Computed values

formula  space group  case  theory  remark  calculated energy band gap [eV]  experiment
Ac2HfN2Te2  #139  -  revPBE0  -  2.21  -
CaCoGe  #129  pressure: 3 GPa  HSE12s  -  0.00  -
rhombohedral LaAlO3  R-3c  +1% biaxial strain in the (10-10) plane  CAM-B3LYP  -  8.62  unstrained LaAlO3 (perovskite, R-3c): band gap 5.6 eV
NaScAg2Cl6  #146  -  DD-r2SCANH  -  5.81  -
Pt3TiTeSe7  #8  +1.6% equibiaxial strain in (001)  BEEF-vdW  doubtful: it relaxed to a cell whose proportions differ from the given one's by over 8%  0.02  -
TlKIn2O2  #8  -  HSE06  -  0.00  -
CuScSeTe  #160  lattice fixed to that of CuGaSeTe  r2SCAN  doubtful: the gap is so narrow that the bands may be crossed or inverted  0.03  -
C5H9NO3S  #1  -  HSE06+D3(BJ)  -  5.63  -
Hf2BiSb3  #42  -  HSE06  -  0.00  -
Li2YbGdF8  #82  -  PBEsol  4f levels left out  4.80  -
Fe3CoPdMn  P3m1  -  HSE06  -  0.00  -
In4AsPSb2  #82  [001]–[110] shear strain: +2.25%  HSE12s  -  0.48  -
BaGa4O7  #31  -0.5% equibiaxial strain in (001)  DD-r2SCANH  -  6.11  -
Y2ScAlO6  #148  -  B1WC  -  5.85  -
La5Y3Sb8  #166  +2.25% equibiaxial strain in (0001)  HSE06  -  0.00  -
GeSiO4  #113  -0.8% equibiaxial strain in (100)  HSE06@PBE  -  5.13  -
C16H22S8  #2  -  r2SCANh  -  1.61  -
Mg2HgZnSe3S  #8  pressure: 1.5 GPa  PBE0-1/3  -  3.49  -
BaTiPb2O6  #99  -  HSEsol  -  1.38  -
KHSe  #11  lattice fixed to that of RbHSe  HSE06  -  3.46  -
lead dioxide  #225  -  PBEsol  -  0.00  PbO2 (β, P42/mnm): optical gap 1.7 eV
MoAu7  #187  -  HSE06  -  0.00  -
Ti2Co2SiGe  Pm  Pm order with 58% unlike pairs  r2SCAN  -  0.00  -
C2P2O6S2  #15  pressure: 6 GPa  HSE06+D3  -  2.80  -
AgSn  Cmmm  -  WC  -  0.00  -
TaTi2Se6  #12  -2.4% equibiaxial strain in (001)  HSE06+D3(BJ)  -  0.00  -
T′-La438  -  pressure: 6 GPa  PBEsol+DMFT  -  0.00  -
LaZr2Al  Cmcm  -  HSE06  -  0.00  -
SNF  #114  -  rev-vdW-DF2  -  3.25  -
PrVOSe2  C2/m  -1% biaxial strain in the (001) plane  PBEsol  -  0.00  -
SnSb  R3m  -  HSE12  -  0.00  SnSb (phase not stated): band gap 0 eV (a metal, no gap)
HfSn3S6Se2  #156  -1.5% equibiaxial strain in (10-10)  HSE06+D3  -  1.04  -